Calculated properties

| Crystal | Case | Functional | Remark | Result |
|---|---|---|---|---|
| CH₂CH₂OH* on Ir(111) at an acac precoverage of 3.1 nm⁻² | 1.61 nm² cell, acac: acetylacetonate | rev-vdW-DF2 | the layer rearranges into a lower form than its reference; the layer has a lower arrangement that the search missed; the search may have missed a lower arrangement of the layer | d(C_ads–Ir_surf), shortest 2.11 Å; d(O_ads–Ir_surf), shortest 2.19 Å; maximum C-H bond length within the adsorbate 1.11 Å; C-C bond length of the adsorbed species 1.50 Å; d_C–O of the adsorbed species 1.45 Å; d_O–H of the adsorbed species 1.00 Å |
| Al(111) (clean surface) | ordered monolayer of the thiol C8H18S (R-SH → RS* + ½ H2, R = octyl), packing density 4.84 molecules/nm², 1 per supercell | rev-vdW-DF2 | this kind of calculation missed its lab check; such changes were mostly too negative; a thicker slab binds a little more weakly | WF shift vs. uncoated substrate -0.86 eV |
| rutile (titanium dioxide) | substitutional Rh on the Ti site, charge +2, spin 3/2, about C2 symmetry, nucleus: Ti with 6 O at 1.80 to 2.19 Å, 3.07 Å from the atom with the most spin, mean of 2 alike | r²SCAN on HSE06 geometries | hardly checked against measurements for such a metal; the ground state is unsure; in a test radical the isotropic part was over 25% off the all-electron value | isotropic hyperfine parameter a for ⁴⁷Ti -2.24 MHz; ⁴⁷Ti anisotropic hyperfine coupling b (A∥ = a + 2b) -0.61 MHz |
| reaction consuming 5 TiI₄(g) and 32 SiHCl₃(g) and releasing 9 SiCl₄(g), 20 SiCl₃I(g) and 16 H₂(g) per Ti₅Si₃(s) formed | - | r²SCAN+rVV10//rev-vdW-DF2 | this method missed its lab check, putting depositions too far uphill | electronic contribution to the reaction energy 5.09 eV; Gibbs free energy change at 200 °C for gaseous reactants and products each at 1 bar 1.96 eV; Gibbs free energy change at 300 °C for gaseous reactants and products each at 1 bar 1.43 eV; Gibbs free energy change at 400 °C for gaseous reactants and products each at 1 bar 0.90 eV |